Crystal; Symmetry; Case; Functional; Remark; Result
α-quartz SiO2; P3221; C on O's site next to interstitial Li, charge 0, spin 1/2, about C1 symmetry, nucleus: Si with 3 O at 1.60 to 1.66 Å and 1 C at 1.86 Å, part of the defect, 1.86 Å from the atom with the most spin; DD-PBE0 on HSE06 geometries; -; net spin within the atom's Voronoi cell 0.013 electrons
alpha-Al2O3; R-3c; C on Al's site next to Si on Al's site, in its lowest form at each charge; DD-r2SCAN; not checked against measurements; "(0/+) level relative to the valence band maximum 6.04 eV; pressure derivative of the (+1/0) level position above the valence-band maximum 6 meV/GPa; d(EC − ET)/dp, +1/0 level 44 meV/GPa"
TiN(001)–amorphous SiO2–TiN(001) junction with O added at an areal density of 1.7 nm⁻²; -; "N atom (bonded to 6 Ti at 2.02 to 2.15 Å; 3.0 Å from the defect's centre; 4.2 Å into the electrode from the electrode's other outer plane) at O on N's site (4.2 Å into the electrode from the electrode's outer plane) in a stack"; PBEsol ΔSCF on r2SCAN geometries; "atoms' shifts narrowly missed their lab check; one small model of the interface"; "N 1s BE (vs. EF, calibrated to one measured line) 397.60 eV; ΔBE of N 1s (reference: mean line inside the electrode, defect absent) 0.16 eV; N 1s binding energy shift due to initial-state effects, relative to the line averaged over the electrode interior before the defect is introduced 0.13 eV; contribution of final-state effects to the nitrogen 1s XPS shift from the mean peak position inside the electrode of the defect-free system 0.03 eV"
SiO2 on Si0.5Ge0.5(001) pseudomorphic to Si; -; "Si atom (bonded to 2 O at 1.65 to 1.66 Å and 2 Si at 2.30 to 2.32 Å; 2.5 Å from the defect's centre; 0.8 Å into the Si0.5Ge0.5 from the interface) at interstitial H (charge -1; 3.3 Å into the Si0.5Ge0.5 from the interface) in a stack"; HSE06 ΔSCF; "atoms' shifts narrowly missed their lab check; one small model of the interface; the alloy is an ordered stand-in; the frozen core made Si's shifts 12% too large in test molecules"; XPS binding-energy shift of Si 2p from the same atom's defect-free value -0.72 eV